a-SiO₂ with an OH site density of 4.1 sites/nm², reaction O-H* + Ru(tmm)(CO)3 → O-Ru(CO)3(tmm·H)* (Ru(tmm)(CO)3 = tricarbonyl(trimethylenemethane)ruthenium) at a full inhibitor layer of pivalic acid (bound by tBuCOOH + OH* → C5H9O2* + H2O; 2.8 per nm²), less one molecule per cell,, 1.45 nm² cell by HSE06-D3(BJ)//r2SCAN+rVV10 (remark: not checked against measurements; an unconfirmed saddle; one patch of a glass that a learned potential made; the slab has a lower form) -> transition-state energy (relative to the separated reactants) 0.97 eV, activation barrier (from the adsorbed state) 1.72 eV, shift of the transition-state energy by the inhibitor (inhibited less uninhibited surface, each at its best site) 0.85 eV